According to r²SCAN, In12ZnCa3 (P4/mmm) has a resistivity times mean free path along worst axis of 22.0 ×10⁻¹⁶ Ω m².
At the r²SCAN level, KSbNO3F3 (Pbca) shows an electron effective mass of 7.20 electron masses.